{"compound": "vitreous Zn2SiO4", "system": "reaction Zn-O + H2 → Zn-H + H-O of one molecule with one Zn-O bond, at one 1.87 Å bond picked as typical, with the attacked Zn bonded to 4 O, and the leaving O to 1 Si and 2 Zn at angles of 111° and 127° to the bond, with the molecule beside it, before it reacts", "method": "r²SCAN+rVV10", "remark": "a learned potential made the glass", "net Bader charge of the zinc atom under attack [e]": 1.36, "q_Bader(leaving O) [e]": -1.45, "AIM charge on the attacking hydrogen atom from the reactant molecule [e]": 0.02, "AIM charge on the hydrogen atom being transferred [e]": 0.00}